Calculated properties

When the etch step (*O)3Si(CH3) + H2O(g) → (*O)2Si(CH3)(OH) + *OH (H2O breaking the Si-O back bond) on α-cristobalite SiO2(101) with 4.9 single silanols per nm² (1.63 nm² cell) is calculated with HSE06-D3(BJ)//r²SCAN+rVV10 with a ωB97M-V cluster correction (remark: not checked against measurements), the adsorption energy before reaction (negative if bound) is -0.70 eV.
When an N atom (bonded to 2 C and Si, and to Ta of the surface) of intact adsorbed SiMe3(NMe2) on amorphous Ta2O5 with 4.7 OH per nm² (coverage 0.79 per nm²) is calculated with PBEsol ΔSCF on r²SCAN+rVV10 geometries (remark: its lab check passed, but had no case like this; one small patch, and a learned potential made the glass; the surface is metastable, as it has a lower form; at best metastable, as a reacted form is lower), the core-level N 1s binding energy (from the vacuum level of the adsorbate-free surface, calibrated to one measured line) is 403.52 eV.
When W(CH₃)(CH) on the (110) surface of tungsten is calculated with r²SCAN+rVV10//rev-vdW-DF2 (remark: the same calculation in rev-vdW-DF2 missed its lab check), the formation energy (against W(s), CH4(g) and H2(g)) is 1.09 eV.
When In at an interstitial site in Nb₂N (P3̄1m) is calculated with optB86b-vdW on r²SCAN geometries (remark: not checked against measurements; a lower, disordered structure isn't counted; it pushes an atom of N off its site), the solution energy (against bulk In) is 8.49 eV.
We ran RPBE//rev-vdW-DF2 on the elementary step CH₃OH* → CH₃O* + H* on the Ru(0001) surface precovered by 1.9 chd nm⁻² (1.59 nm² cell, chd: 1,3-cyclohexadiene) (remark: any barrier to entering the layer is left out) and found that its energy of the transition state relative to the gas-phase reactant is 0.81 eV.
We ran HISS on H at an interstitial site neighboring Ga-site Li in β-Ga₂O₃ (C2/m) (at the Ga site with 4 O neighbors (average distance 1.84 Å), spin moment 1 μB in the 0 charge state and 0 μB in the -1 charge state) (remark: such barriers missed their lab check, and real ones can be far lower) and found that its classical capture barrier from the configuration-coordinate curves (electron capture at charge 0) is 0.59 eV and its Marcus capture barrier (electron capture at charge 0) is 0.70 eV.
When C bound to the Co vacancy in CoTi (Pm3̄m) (C adjacent to 2 Co and 4 Ti, including the cost of creating the vacancy, diamond as C source, elemental reservoir for the removed Co) is calculated with r²SCAN (remark: not checked against measurements; run without spin, though r2SCAN and PBEsol would make the crystal ferromagnetic; a site further from the vacancy may bind it more), the solution energy (without zero-point energy) is -0.37 eV.
When Al on Hf's site next to Sn on Hf's site in monoclinic HfO2 (P21/c) (charge 0, spin 1/2, about C1 symmetry, nucleus: O with 1 Al at 1.85 Å and 2 Hf at 2.04 to 2.13 Å, 2.64 Å from the atom with the most spin) is calculated with PBEsol on HSE06 geometries (remark: a lower, rearranged state exists), the isotropic ¹⁷O hyperfine coupling a is -6.49 MHz, the axial ¹⁷O hyperfine coupling b (A∥ = a + 2b) is -12.4 MHz, the quadrupole coupling eQVzz/h of ¹⁷O is -0.84 MHz and the net spin on the atom (in its Voronoi cell) is 0.079 electrons.
When Zr-site Cr in baddeleyite (ZrO₂) (charge -1, spin 3/2, about C1 symmetry, nucleus: O with 1 Cr at 2.09 Å and 3 Zr at 2.15 to 2.26 Å, 2.09 Å from the atom with the most spin) is calculated with HSE06, the isotropic ¹⁷O hyperfine coupling a is 2.30 MHz, the axial ¹⁷O hyperfine coupling b (A∥ = a + 2b) is 0.80 MHz, the quadrupole coupling eQVzz/h of ¹⁷O is -1.85 MHz, the field-gradient asymmetry η is 0.30, the net spin on the atom (in its Voronoi cell) is 0.006 electrons and the net s spin on the atom (in its PAW sphere) is -0.001 electrons.
We ran r²SCAN+rVV10 on hydroxylated α-Al2O3(1-102), with 4.1 terminal OH and 4.1 bridging OH per nm², after adsorbing 6.6 HCl per nm² (1.22 nm² cell) (remark: a rebuilt layer, which a real surface needn't reach; the starting surface has a lower form) and found that its mean Bader charge before the modification (surface O bonded to 1 H of the added atoms) is -1.63 e, its mean Bader charge after the modification (surface O bonded to 1 H of the added atoms) is -1.48 e, its mean length of the intact back bonds to Al before the modification (surface O bonded to 1 H of the added atoms) is 1.871 Å and its mean length of the intact back bonds to Al after the modification (surface O bonded to 1 H of the added atoms) is 1.950 Å.
When a Ga atom (bonded to 5 O; 2.50 Å from the defect) at interstitial H (charge +1; as a hydroxyl; nearest metals Ga at 2.4 Å, Ga at 2.5 Å, Ga at 2.6 Å, In at 2.8 Å and Zn at 2.8 Å) in a-InGaZnO (In:Ga:Zn = 2:3:1) is calculated with HSE06 on r²SCAN geometries (remark: such values missed their lab check; a learned potential made the glass), the quadrupole coupling C_Q of ⁷¹Ga is 21.7 MHz.
We ran PBEsol on a single Hf adatom on Pd(100) (remark: the same calculation in r2SCAN+rVV10 missed its lab check on metal adatoms) and found that its adsorption energy from the free atom (negative if bound) is -9.037 eV.
We ran HISS + one-dimensional multiphonon theory with HSE06 coupling on C-site P neighboring Si-site As in 4H-SiC (P6₃mc) (hk configuration, C(h) and Si(k) sites, total magnetic moment 1 μ_B for q = +1 and 0 μ_B for q = 0) (remark: one charge is never the lowest (negative U); the same atoms are lower as another defect; from an extrapolated curve; near or past the s-wave limit, so it only shows fast capture; such values missed their lab check badly, and real capture can be far faster) and found that its direct multiphonon capture cross-section at 300 K (electron capture at charge +1) is 2.1e-13 cm².
When MgZnO2 (Pmc21) with Zr on 3.12% of the Mg sites (6.6×10²⁰ cm⁻³) (ordered alloy, periodic array of neutral dopants, at the undoped r2SCAN lattice, no spin-orbit coupling) is calculated with LAK on r²SCAN geometries (remark: the same calculation in HSE06 missed its lab check), the Fermi level above the valence band edge is 3.874 eV, the rise of the absorption edge is 1.029 eV, the optical effective mass of the electrons is 0.507 m_e and the unscreened plasma energy is 1.90 eV.
When vacancy-mediated Cr diffusion in Ti₂AlC (P6₃/mmc) (occupying the Al lattice site, associated with a missing Al atom) is calculated with optB86b-vdW on r²SCAN geometries (remark: not checked against measurements), the solute-vacancy binding energy (positive if they attract) is 0.06 eV.
When O at an interstitial site neighboring O at an interstitial site in β-Si₃N₄ (P6₃/m) (net magnetization 0 μB (q = 0), 1 μB (q = -1), metastable geometry for q = -1) is calculated with r²SCAN (remark: a lower electronic state was found; such barriers missed their lab check, and real ones can be far lower), the classical capture barrier from the configuration-coordinate curves (hole capture at charge -1) is 0.07 eV and the Marcus capture barrier (hole capture at charge -1) is 0.02 eV.